Simulation summary

Y atom inserted into amorphous ZrO$_{2}$, charge q = +3, E$_{F}$ − E$_{VBM}$ = E$_{g}$/2, mean of the per-cell minimum-energy sites / PBEsol on r2SCAN geometries (remark: not checked against measurements; a learned potential made the glass) / solution energy referenced to bulk Y: -6.10 eV / solution energy relative to a free Y atom: -10.71 eV